First-principles data

r2SCAN + spin-orbit coupling predicts that Zr5GeSb3 (P63/mcm) (r2SCAN structure) has a mean Fermi velocity of 3.75 ×10⁵ m/s.
transition-state theory on rev-vdW-DF2//r2SCAN+rVV10 gives the reaction Hf(NEtMe)4 → Hf(NEtMe)3* + NEtMe* (Hf(NEtMe)4 = tetrakis(ethylmethylamido)hafnium) on a-Ta2O5 (4.7 OH/nm²) (1.27 nm² supercell, gas pressure 10 Pa) (remark: this method missed its lab check on sticking probabilities; crowded by its periodic images; one patch of a glass that a learned potential made; other bonds change too; the slab has a lower form; with estimated vibrations) a log10 of the rate constant of the reaction from the adsorbed state in s⁻¹ (250 °C) of 7.1.
PBEsol + Landauer transport gives Cu_Sc substitution at the Σ5 (210)[001] STGB in Cu3Au-type Al3Sc (2.68 at/nm² of solute) (remark: the same calculation in r2SCAN missed its lab check on pure metals' clean boundaries; may not be converged) a specific resistance added to the clean boundary's of 0.74 fΩ m², a specific resistance of 2.22 fΩ m², a mean electron reflection probability of 56.2 % and a Landauer conductance per area of 0.2535 ×10¹⁵ S/m².
PBEsol ΔSCF on r2SCAN+rVV10 geometries gives an O atom (in a molecule with no bond to the surface; bonded to H and P; donating an H bond to O; one of 2 alike) of intact adsorbed BuPO3H2 on amorphous SiO2 with 4.1 Si-CH3 per nm² (coverage 0.69 per nm²) (remark: its lab check passed, but had no case like this; one small patch, and a learned potential made the glass) a core-level O 1s binding energy (from the vacuum level of the adsorbate-free surface, calibrated to one measured line) of 537.74 eV and a core-level O 1s binding-energy shift (relative to the substrate's own line) of 0.43 eV.
DFT-HSE06 gives a Zn_Si center in β-trisilicon tetranitride (P63/m, hexagonal) (charge -1, spin 1/2, about Cs symmetry, nucleus: Si with 4 N at 1.65 to 1.77 Å, 3.5 Å from the atom with the most spin, mean of 2 alike) a net spin on the atom (in its Voronoi cell) of 0.000 electrons, a net p spin on the atom (in its PAW sphere) of -0.001 electrons and a net d spin on the atom (in its PAW sphere) of 0.001 electrons.
transition-state theory on rev-vdW-DF2//r2SCAN+rVV10 predicts that HfCl4 adsorbed on a full inhibitor layer of pyridine (bound by pyridine → C5H4N* + H*; 3.8 per nm²) on bare C54-TiSi2(001) slab (supercell area of 1.57 nm²) (remark: not checked against measurements; the slab has a lower form; with estimated vibrations) has a log10 of the rate constant of molecular desorption in s⁻¹ (150 °C) of 12.7.
DFT-r2SCAN predicts that an O atom (neighbours Zn at 1.96 Å (which has 4 O), Zn at 1.98 Å (4 O), Zn at 2.01 Å (4 O), In at 2.20 Å (6 O); 2.57 Å from the defect) at an O vacancy (charge 0; the missing O was bonded to 1 Ga and 3 Zn; nearest metals Ga at 1.4 Å, Zn at 1.7 Å, Zn at 2.0 Å, Zn at 2.2 Å and In at 2.9 Å) in non-crystalline In–Ga–Zn oxide with [In]:[Ga]:[Zn] = 1:1:2 (remark: such values missed their lab check; a learned potential made the glass) has a quadrupole coupling C_Q of ¹⁷O of -1.44 MHz and a field-gradient asymmetry η of 0.79.
DFT-r2SCAN predicts that oxygen-vacancy–nitrogen complex near the interface of an amorphous Al2O3 film on amorphous InGaZn4O7 (1.0 Å from interface 1 on the amorphous InGaZn4O7 side) (remark: one site in one model; a lower structure may be missing; not checked against measurements) has a binding energy (positive if bound) relative to a free N atom (Fermi level at mid-gap of amorphous InGaZn4O7) of 3.23 eV and a binding energy (positive if bound) relative to a free N atom (Fermi level at the CBM of amorphous InGaZn4O7) of 5.21 eV.